Simulation summary

According to HSE06 on r2SCAN geometries, a Zn atom (with a share of the trapped electrons; neighbours O at 2.01, 2.07 and 2.09 Å; nearest metal Zn at 2.61 Å; 1.6 Å from the defect) at an O vacancy (charge 0; the missing O was bonded to 4 Zn; nearest metals Zn at 1.6 Å, Zn at 1.7 Å, Zn at 1.8 Å, Zn at 2.0 Å and Zn at 3.4 Å) in In-Zn-O in the amorphous phase (In:Zn at. ratio 1:5) (remark: such values missed their lab check; a learned potential made the glass) has a ⁶⁷Zn quadrupole coupling C_Q (eQV_zz/h) of -12.7 MHz and an asymmetry parameter η of the electric field gradient tensor of 0.21.